Computed values

trigonal Al2 C2 Hf1 V3 (space group No. 156), vanadium-site molybdenum (Mo_V) (site 3 of 3), sublattice concentration 1/12; DFT-PBEsol; substitutional energy: 0.44 eV
tetragonal Ba1 Sc1 Si1 (space group No. 129), silicon-site antimony (Sb_Si), sublattice concentration 1/8; DFT-PBEsol; substitutional energy: -0.80 eV
rhombohedral indium(II) selenide, selenium-site zinc (Zn_Se) (site 2 of 2), sublattice concentration 1/14; HSE06+D3(BJ) (remark: doubtful: it includes the strain energy of another functional's geometry); substitutional energy: 3.58 eV
monoclinic Al1 V5 (space group No. 12), vanadium-site tantalum (Ta_V) (site 2 of 3), sublattice concentration 1/20; PET-OMAD-S (machine-learned potential); substitutional energy: 0.21 eV